r²SCAN gives Zn2SnO4 (P4122) with a 3.12% Al fraction on the Zn sublattice (7.7×10²⁰ cm⁻³) (periodic array of neutral dopants, site beside 6 O, at the undoped r2SCAN lattice) (remark: the same calculation in HSE06 missed its lab check) a change from spin-orbit coupling in the optical effective mass (undoped host with as many electrons in rigid bands) of 0.0 %. r²SCAN predicts that cubic SrTiO3 (Pm-3m) with W on 3.7% of the Ti sites (6.2×10²⁰ cm⁻³) (periodic array of neutral dopants, at the undoped r2SCAN lattice) (remark: the same calculation in HSE06 missed its lab check) has a change from spin-orbit coupling in the optical effective mass (undoped host with as many electrons in rigid bands) of 1 %.